Within r2SCAN meta-GGA, a Zn atom (bonded to 4 O; 3.95 Å from the defect) at an O vacancy holding one H (charge +1; as H on metal; the missing O was bonded to 2 In and 1 Ga; nearest metals Ga at 1.9 Å, In at 2.4 Å, In at 2.9 Å, Zn at 3.3 Å and Zn at 4.0 Å) in a-InGaZnO4 at a low density of 4.75 g/cm³ (remark: such values missed their lab check; a learned potential made the glass) is found to have a quadrupole coupling C_Q of ⁶⁷Zn of 18.2 MHz and a field-gradient asymmetry η of 0.77.